DFT results

Q: What does r²SCAN give for V2W3Cr4 (space group P-3m1)?
A: The slope of ln(magnetic moment) vs. ln(volume) is 11.5 and the bulk modulus B is 190 GPa.

Q: What does r²SCAN give for full-Heusler ScCo$_{2}$Ga?
A: The slope of ln(magnetic moment) vs. ln(volume) is 4.64 and the bulk modulus B is 108 GPa.